| crystal | space group | case | functional | remark | result |
|---|---|---|---|---|---|
| Cu6ZnO8 | Fm-3m | neutral Zn vacancy, Zn-rich | r²SCAN | - | unrelaxed formation energy E_f 5.49 eV |
| hexagonal La2O9Si3 | No. 176 | - | GW (G₀W₀@r²SCAN) | - | calculated min. direct gap 7.41 eV; calculated band gap with SOC 7.15 eV; calculated lowest direct energy gap with spin–orbit effects 7.40 eV |
| SrCoIrGe2 | I-4m2 | 193Ir Mössbauer spectrum | r²SCAN | - | Ir Mössbauer ΔEQ 0.45 mm/s; electric field gradient Vzz at Ir 2.86 ×10²¹ V/m²; EFG asymmetry (Ir) 0.30 |
| strontium hexagallate magnetoplumbite | - | holes | r²SCAN+SOC | - | Seebeck coefficient at 900 K and a carrier concentration of 1e+18 cm⁻³ 777 uV/K; Seebeck coefficient at 900 K and a carrier concentration of 1e+19 cm⁻³ 579 uV/K; Seebeck coefficient at 900 K and a carrier concentration of 1e+20 cm⁻³ 381 uV/K; Seebeck coefficient at 900 K and a carrier concentration of 1e+21 cm⁻³ 189 uV/K |
| monoclinic Br8KV2 | No. 12 | - | HSE | - | size of the largest magnetic moment inside any vanadium atomic sphere 1.78 μB |
| ferroelectric orthorhombic hafnia | - | manganese-for-hafnium substitution, at the chemical potential limit most favorable to the defect | r²SCAN with HSE06 band edges | further charges may be stable | defect formation energy at mid-gap 0.55 eV |
| orthorhombic CrIrNi14 | No. 38 | - | r²SCAN | - | magnitude of the Ir quadrupole coupling constant 213 MHz; highest-frequency Ir NQR line 107 MHz |
| Y2Sc2Rh | C2/c | - | r²SCAN | - | Curie-Weiss temperature θCW 57 K |